{"formula": "monoclinic In4SiO8", "sg": "C2/m, no. 12", "case": "lattice parameters set to Y4SiO8 values", "xc": "mBJ", "remark": "doubtful", "harmonic average of the effective mass of holes over crystal directions [m_0]": 5.451}
{"formula": "stannite Cu2CdGeSe4", "xc": "MACE-MPA-0 (machine-learned potential)", "volume [A^3/atom]": 24.0}
{"formula": "monoclinic scandium vanadium tantalum oxide ScVTa2O8", "sg": "P2, no. 3", "case": "+3% (001) biaxial strain", "xc": "LAK", "maximum site-projected spin moment [Bohr magnetons]": 1.848}
{"formula": "RuCo3GeSi3", "sg": "R3", "xc": "PET-OMat-S (machine-learned potential)", "elastic tensor component C44 [GPa]": 96.17, "ν (Hill average)": 0.293, "longitudinal wave velocity of the polycrystalline aggregate [km s⁻¹]": 6.515, "speed of sound (shear waves, polycrystal) [km s⁻¹]": 3.524, "elastic Debye temperature θD [K]": 513.1}
{"formula": "BaIn4Bi2", "sg": "C2/m", "xc": "SG4", "electronic DOS in a window of about ±0.2 eV centered on the Fermi energy [states/eV per atom]": 0.509}
{"formula": "trigonal ScNb3C2P2", "sg": "P3m1, no. 156", "case": "+0.5% axial strain in the [1-100] direction", "xc": "r2SCAN+D3(BJ)", "calculated energy band gap [eV]": 0.00}
{"formula": "beta-Cr2N", "case": "at 4 GPa", "xc": "LAK", "electronic DOS in a window of about ±0.2 eV centered on the Fermi energy [states/eV per atom]": 0.980}
{"formula": "2H-SnS2", "case": "+3.6% shear, axes [1-100] and [11-20]", "xc": "r2SCAN+D3(BJ)", "harmonic average of the effective mass of holes over crystal directions [m_0]": 1.187, "strain energy Es [meV per atom]": 4.675, "τ [GPa]": 1.810}